A (110)-oriented surface of Ti₅Se₄ in I4/m was studied in r²SCAN, where its ΔE_ads of undissociated H₂O at the r²SCAN level equals -0.76 eV.
A (100)-oriented surface of rock-salt HfC in Fm3̄m was studied in r²SCAN, where its ΔE_ads of undissociated H₂O at the r²SCAN level equals -0.71 eV.
Within r²SCAN, a (110)-oriented surface of W in Im3̄m is found to have a ΔE_ads of undissociated H₂O at the r²SCAN level of -0.63 eV.
Within r²SCAN, a (010)-oriented surface of Fe₄BaCsAs₄ in Cmmm is found to have a ΔE_ads of undissociated H₂O at the r²SCAN level of -0.73 eV.
Within r²SCAN, a (100)-oriented surface of CuBiOTe in P4/nmm is found to have a ΔE_ads of undissociated H₂O at the r²SCAN level of -0.53 eV.
A (110)-oriented surface of Hf₃Sb in I4̄ was studied in r²SCAN, where its ΔE_ads of undissociated H₂O at the r²SCAN level equals -0.97 eV.
Within r²SCAN, the (012) surface of Fe2Ni5Ga in Fmmm is found to have a ΔE_ads of undissociated H₂O at the r²SCAN level of -0.56 eV.
A (130)-oriented surface of NiW₃B₃ in Cmcm was studied in r²SCAN, where its ΔE_ads of undissociated H₂O at the r²SCAN level equals -0.85 eV.
Within r²SCAN, a (100)-oriented surface of Al₃Ir₄Li in I4/mmm is found to have a ΔE_ads of undissociated H₂O at the r²SCAN level of -0.58 eV.
Within r²SCAN, a (101̄2)-oriented surface of Er₃As₂Te in P3̄m1 is found to have a ΔE_ads of undissociated H₂O at the r²SCAN level of -0.94 eV.
A (100)-oriented surface of ordered Hf₀.₂₅Ti₀.₇₅C in Pm3̄m was studied in r²SCAN, where its ΔE_ads of undissociated H₂O at the r²SCAN level equals -0.71 eV.
A (112̄3)-oriented surface of V₃N₂ in R3̄c was studied in r²SCAN, where its ΔE_ads of undissociated H₂O at the r²SCAN level equals -1.10 eV.